| formula | symmetry | system | method | remark | smallest-magnitude principal value of the ¹⁷O hyperfine tensor [MHz] | oxygen-17 hyperfine interaction tensor eigenvalue with the middle absolute value [MHz] | ¹⁷O HFC principal value A_ii (greatest in magnitude) [MHz] | A_iso^core(¹⁷O) [MHz] |
|---|---|---|---|---|---|---|---|---|
| α-Al2O3 | - | C_Al, charge +2, spin 1/2, about C1 symmetry, nucleus: O with 3 Al at 1.86 to 2.02 Å, with the most spin | HSE06 | - | 67.4 | 67.6 | -290 | 99.9 |
| alpha-quartz SiO2 | - | (Ga_Si + H_i) complex, charge +1, spin 1/2, about C1 symmetry, nucleus: O with 2 Si at 1.58 to 1.64 Å, 2.56 Å from the atom with the most spin | HSE06 | HSE06, which gave the structure, may spread the hole too far | 8.00 | 8.28 | -24.9 | 9.01 |
| monoclinic HfO2 | P21/c | Mo on Hf's site, charge -2, spin 1, about C1 symmetry, nucleus: O with 3 Hf at 2.08 to 2.23 Å and 1 Mo at 2.29 Å, 2.29 Å from the atom with the most spin | HSE06 | this charge is never the stable one | -2.65 | -4.16 | -9.79 | 1.07 |